First-principles data

Q: What does r2SCAN+rVV10 give for P-3m1 PtTe2(0001) on Pnma SrGd2O4(001)?
A: The shortest film–substrate distance is 2.91 Å and the interface dipole potential is 0.38 eV.

Q: What does r2SCAN give for O in place of P at the interface of TiN(001) on InP(001) (1.43×10¹⁴ per cm²) (remark: a nearly equal site gives another shift; a lone dopant may differ; an idealized interface; this method failed its lab check on Si and Ge)?
A: The energy for P-site substitution in the InP interior with respect to the main interfacial site is 1.37 eV, the relative energy ΔE (substituting for P in InP atomic layer 7, main interface site = 0) is 1.25 eV, the solute energy measured from the principal interface site (substitutional for P, third InP atomic plane) is 0.65 eV and the energy of the P-site substitutional defect in the first atomic layer on the InP side, relative to the primary interface site is 0.00 eV.

Task: estimate the r2SCAN result for the GaN(10$\bar{1}$0)/Re$_2$P interface.
Answer: specific interface energy γ$_i$ 1.94 J m⁻²

Q: What does r2SCAN+rVV10 with HSE06 band edges give for the Ni$_2$Si(001) (Pnma)/TeO$_2$(100) (P4$_1$2$_1$2) interface (remark: this method failed a lab check: a barrier's change between two metals on one substrate)?
A: The E$_c$ − E$_F$ at the interface is 2.20 eV and the E$_F$ − E$_v$ at the interface is 1.92 eV.